hydroxylated rutile SnO2(110), with 4.7 terminal OH and 4.7 bridging OH per nm², ordered monolayer of the silanetriol C4H12O3Si (O-H* + R-Si(OH)3 → O-Si(OH)2R* + H2O, R = butyl) by r²SCAN+rVV10 on rev-vdW-DF2 geometries (remark: not checked against measurements; sensitive to the slab's thickness; the silanes aren't cross-linked; a small difference, which magnifies errors; at one density or more, includes a rearrangement of the surface) → differential reaction energy per molecule from 3.11 to 4.66 molecules/nm² (negative = favorable) -0.4 eV